optPBE-vdW predicts that In substituting for Si (site 3 of 3) in Y2Ir3Si5 (C2/c) (1 in 20) (remark: doubtful: it includes the strain energy of another functional's geometry) has a substitution energy of 1.68 eV.

BLYP+D3 gives Li substituting for Zn (site 3 of 3) in CdZn5Te6 (P-4m2) (1 in 10) (remark: doubtful: it includes the strain energy of another functional's geometry) a substitution energy of -0.46 eV.

DFT-LDA predicts that a zinc atom occupying an aluminum lattice site (Zn(Al)) in In3AlAs2Sb2 (No. 5) (1 out of 5) has a substitution energy of 0.74 eV.

DFT (PBEsol) gives Zn substituting for Au (site 3 of 3) in Ca2Au4Ga3Sn (C222) (1 in 12) (remark: doubtful) a substitution energy of 0.68 eV.

r²SCAN-L gives Cu substituting for Ni in NiBiTe (Pmn21) (1 in 8) (remark: doubtful: it includes the strain energy of another functional's geometry) a substitution energy of 0.42 eV.

MACE-MPA-0+D3(BJ) (machine-learned potential) gives Pt substituting for Ca in CaSnO3 (R-3) (1 in 6) a substitution energy of 8.16 eV.

BEEF-vdW gives a bismuth atom occupying an antimony lattice site (Bi(Sb)) in Ba2Mg4Sn3Sb (No. 115) (1 out of 4) (remark: doubtful: it includes the strain energy of another functional's geometry) a substitution energy of 0.23 eV.

DFT (PBEsol) predicts that a vanadium atom occupying a tantalum lattice site (site 2 of 2) in Ta2WMoN4 (No. 10) (1 out of 8) has a substitution energy of -0.06 eV.

DFT (PBEsol) predicts that a germanium atom occupying an indium lattice site (Ge(In)) (site 3 of 7) in In7NP6 (No. 8) (1 out of 21) has a substitution energy of 0.67 eV.

TM predicts that a germanium atom occupying an antimony lattice site (Ge(Sb)) in Nb2CSb (No. 166) (1 out of 13) (remark: doubtful: it includes the strain energy of another functional's geometry) has a substitution energy of -0.11 eV.

hybrid DFT (HSE06) gives B substituting for C (site 1 of 2) in Hf8C3N4 (C2/m) (1 in 6) a substitution energy of 0.86 eV.

hybrid DFT (HSE06) predicts that a tellurium atom occupying a bismuth lattice site (Te(Bi)) in InBi (No. 129) (1 out of 16) (remark: doubtful: it relaxed to a cell whose proportions differ from the given one's by over 8%) has a substitution energy of -0.57 eV.

MS-PBEl predicts that a titanium atom occupying a tungsten lattice site (Ti(W)) in chi-WCo3 (1 out of 6) (remark: doubtful: it includes the strain energy of another functional's geometry) has a substitution energy of -1.26 eV.

PET-OMat-S (machine-learned potential) predicts that a gadolinium atom occupying an yttrium lattice site (Gd(Y)) in Y2ScGa2 (No. 127) (1 out of 12) has a substitution energy of 0.13 eV.

MACE-MPA-0 (machine-learned potential) gives a mercury atom occupying a silver lattice site (Hg(Ag)) (3-fold site) in Ag2BiO3 (No. 34) (1 out of 8) a substitution energy of -0.26 eV.

DFT (r2SCAN) gives Cu substituting for Pd in Pt5Pd3 (R-3m) (1 in 12) a substitution energy of -0.41 eV.

hybrid DFT (HSE06) predicts that a lead atom occupying an indium lattice site (Pb(In)) in MgLaAgIn (No. 216) (1 out of 8) has a substitution energy of 0.00 eV.

DFT (r2SCAN) gives an iron atom occupying a molybdenum lattice site (Fe(Mo)) (site 1 of 3) in WMo3S6Te2 (No. 156) (1 out of 9) (remark: doubtful: it includes the strain energy of another functional's geometry) a substitution energy of 3.38 eV.

DFT (r2SCAN) gives a tantalum atom occupying a niobium lattice site (Ta(Nb)) in TiNb2Sn (No. 131) (1 out of 16) a substitution energy of 0.25 eV.

DFT (r2SCAN) gives a boron atom occupying a nitrogen lattice site (B(N)) in Ta2CN (No. 36) (1 out of 8) a substitution energy of 3.69 eV.

PET-OMat-S (machine-learned potential) gives a rhodium atom occupying a cobalt lattice site (Rh(Co)) (site 2 of 3) in Ti3IrCo2 (No. 164) (1 out of 12) a substitution energy of -0.57 eV.

hybrid DFT (HSE06) predicts that a copper atom occupying a rhodium lattice site (Cu(Rh)) in MgRh2Pt (No. 123) (1 out of 16) has a substitution energy of 0.35 eV.

rev-vdW-DF2 gives a tellurium atom occupying an arsenic lattice site (Te(As)) (site 4 of 4) in BiAs2S4 (No. 1) (1 out of 8) (remark: doubtful: it includes the strain energy of another functional's geometry) a substitution energy of 0.77 eV.

r²SCAN+SOC gives Al substituting for Ga (next to 2 Co and 3 Ga) in LaCoGa6 (P4/mmm) (1 in 24) (remark: doubtful: it includes the strain energy of another functional's geometry) a substitution energy of -0.19 eV.

MS-PBEl predicts that an yttrium atom occupying a scandium lattice site (Y(Sc)) (site 1 of 4) in Sc9ZrIn2 (No. 123) (1 out of 18) (remark: doubtful: it includes the strain energy of another functional's geometry) has a substitution energy of 0.28 eV.

SevenNet-0+D3(BJ) (machine-learned potential) predicts that a bismuth atom occupying a tellurium lattice site (Bi(Te)) in SnTeS4 (No. 31) (1 out of 4) has a substitution energy of -0.77 eV.

DFT (PBEsol) predicts that Ca substituting for Ni in Ni3In (Pm-3m) (1 in 24) has a substitution energy of 0.92 eV.

r²SCAN+rVV10 gives Zr substituting for Zn in Cu2ZnGeTe4 (I-42m) (1 in 4) a substitution energy of 0.07 eV.

DFT (r2SCAN) predicts that a cadmium atom occupying an aluminum lattice site (Cd(Al)) in YRu3AlSn (No. 187) (1 out of 6) has a substitution energy of 2.11 eV.

DFT (r2SCAN) predicts that Al substituting for Rh in MnRh2S4 (I41/amd) (1 in 8) has a substitution energy of -1.85 eV.

mBEEF gives a platinum atom occupying a lithium lattice site (Pt(Li)) in LiSr3NbO6 (No. 167) (1 out of 4) (remark: doubtful: it includes the strain energy of another functional's geometry) a substitution energy of 4.85 eV.

DFT (r2SCAN) predicts that a nitrogen atom occupying a carbon lattice site (N(C)) in V3SiC (No. 63) (1 out of 6) has a substitution energy of -1.26 eV.